crystal, symmetry, case, functional, mean nearest-neighbor separation [Å], slab thickness d between the centres of the outermost atoms [Å], shortest interatomic distance [Å]
CoCuAl(110), #216, d_slab = 5.8 Å, DFT (PBEsol), 2.328, 4.556, 2.237
V2CP MAX phase(11-20), #194, d_slab = 7.6 Å, DFT (PBEsol), 2.075, 6.536, 1.951
GeSi2C2Sn(010), #8, d_slab = 3.5 Å, DFT (PBE), 1.937, 3.733, 1.773
Pb4CdTe5(110), #87, d_slab = 21.2 Å, r2SCAN meta-GGA, 3.042, 19.57, 2.843